DFT results

2×1-reconstructed Si(001), otherwise H-terminated, reaction SiH2* → Si* + H2(g) (elimination from an adsorbed fragment; the group's H leaves with one of its own H atoms) bridging neighbouring atoms of two dimers in one row (Si and Si), in-plane supercell area 2.36 nm² / transition-state theory on r2SCAN+rVV10 (remark: not checked against measurements) / common logarithm of the reaction rate constant over the barrier (s⁻¹) at T = 400 °C: -0.5 / common logarithm of the reaction rate constant over the barrier (s⁻¹) at T = 600 °C: 2.7 / common logarithm of the reaction rate constant over the barrier (s⁻¹) at T = 800 °C: 4.8 / common logarithm of the reaction rate constant over the barrier (s⁻¹) at T = 1000 °C: 6.2